Computed values

PBE0-D3(BJ)//ωB97X-D3(BJ) predicts that the homogeneous gas reaction in which BBr3 and BCl3 swap ligands to yield BBr2Cl and BBrCl2 (remark: not checked against measurements) has a H(TS) − ΣH(isolated starting reactants) at 298 K for step 1 of 2 on the singlet path of 50.5 kJ/mol.
r²SCAN on HSE06 geometries predicts that a technetium-for-titanium substitution in rutile O2Ti in P42/mnm (charge -1, spin 1, about D2h symmetry, nucleus: Ti with 6 O at 1.93 to 1.99 Å, 3.58 Å from the atom with the most spin, mean of 4 alike) (remark: hardly checked against measurements for such a metal; much of the isotropic part may be the PAW potential's error; the orbital term is left out, and may be large; in a test radical the isotropic part was over 25% off the all-electron value) has an isotropic HFCC of titanium-47 of -0.73 MHz.
HSE06 on r²SCAN+rVV10 geometries gives a t-HfO2 (100) slab in vacuum (P42/nmc, 3 cation layers) (3.6 x 3.6 x 5.2 Å reference cell for hkl, uncovered surfaces) (remark: not checked against measurements; the film left that phase as it relaxed, and what it became depends on the search) a magnitude of the vacuum-level offset between the two faces of 0.54 eV.
r²SCAN gives an extra B atom in amorphous Ti38B25N37 (relaxed from the largest voids, mean over sites) (remark: a learned potential made the glass) a B Bader charge in the transition state for the lowest-barrier migration hop of 0.65 e, a Bader volume of B at the transition state of the easiest hop of 6.9 Å3, a μ(B) at the saddle point, lowest-barrier hop of 0 μB and a B nearest-neighbor distance in the transition state of the easiest hop of 1.43 Å.
LC-ωPBE-D3(BJ)/SMD//B3LYP-D4 gives the H3O⁺-assisted cleavage of the Si–N bond of Si(NH2)(OH)2-NH2 (a Si3N4 model cluster) by H3PO4 in water (reactants plus 3 explicit H2O, preformed etchant complex conc. 1 M, associative mechanism) (remark: this method missed its lab check; the change with temperature is unreliable; ωB97M-V's Si-N barriers are far below those from measured etch rates) a common logarithm of the transition-state theory (TST) rate per bond per second with 1 molar pre-associated etchant at 80 °C of 7.6 and a common logarithm of the transition-state theory (TST) rate per bond per second with 1 molar pre-associated etchant at 160 °C of 8.9.
B3LYP-D4/C-PCM predicts that the first transition state in the aqueous cleavage of the Si-Si bond of Si(SiH3)2F-SiH3 (a cluster model of silicon) by HF with H3O⁺ (3 further explicit waters, etchant at 1 mol/L, its parts already together, associative path; at this point: Si-F forms and 2 H transfers) has a d(Si–Si) for the bond to the leaving group of 2.345 Å, an imaginary frequency (absolute value) of 145 cm^-1, an incipient Si–F bond length of 2.210 Å and an angle of the bond being formed to the leaving-group bond of 81 degrees.
r²SCAN with semicore states gives an O atom (bonded to 2 In and 2 Zn at 1.90 to 2.21 Å) in a-InZnO (In:Zn = 1:1) (quenched structure 5, no defects) (remark: such values missed their lab check; a learned potential made the glass) a nuclear quadrupole coupling constant C_Q of ¹⁷O of -1.29 MHz.
LAK ΔSCF on r²SCAN geometries predicts that an added W atom (bonded to 5 O at 1.88 to 2.53 Å and 1 W at 2.69 Å; 2.4 Å into the amorphous Al2O3 from the electrode's outer plane) at W on Al's site (2.4 Å into the amorphous Al2O3 from the electrode's outer plane) in a stack of amorphous Al2O3 film with W(110) top and bottom electrodes and 6.2 × 10¹⁴ cm⁻² of extra oxygen (remark: atoms' shifts narrowly missed their lab check; one small model of the interface; the stack has a lower, rebuilt form; includes a wider rearrangement of the stack; a final state screened by an electron from the metal, up to 1 eV under the poorly screened one) has a W 4f7/2 BE (vs. E_F, calibrated to one measured line) of 32.63 eV and a W 4f core-electron binding energy (CEBE) minus its mean inside the electrode without the defect of 1.43 eV.